{"formula": "4H-BaRhO3", "sg": "P63/mmc", "xc": "r2SCAN", "remark": "metallic, and in good metals electrons carry most of the heat", "Pugh's ratio B/G": 2.30, "longitudinal wave speed cL [km s⁻¹]": 5.28, "shear wave velocity [km s⁻¹]": 2.77, "average sound speed v_avg [km s⁻¹]": 3.10, "Debye temperature (ΘD) [K]": 385, "theoretical minimum κL [W/mK]": 1.0}